crystal	case	method	atomic-sphere magnetic moment of the SiF group at t = 9.38 fs [μB]	atomic-sphere magnetic moment of the SiF group at t = 19.9 fs [μB]	atomic-sphere magnetic moment of the SiF group at t = 33.34 fs [μB]	atomic-sphere magnetic moment of the SiF group at t = 49.5 fs [μB]	atomic-sphere magnetic moment of the SiF group at t = 67.37 fs [μB]	atomic-sphere magnetic moment of the SiF group at t = 86.85 fs [μB]
Cl-terminated Si(111) (initially one Cl per surface Si) with 2.6 Cl atoms per nm² replaced by F	recoil ejection of SiF from the surface, single trajectory, recoil energy 7.731 eV, whole SiF group kicked along the outward surface normal, 3 Si–Si bonds to the surface, group's Si atom 2.06 Å below the topmost atom, 1.15 nm² cell, 0 K	r2SCAN molecular dynamics	0.00	0.00	0.20	0.08	0.09	0.10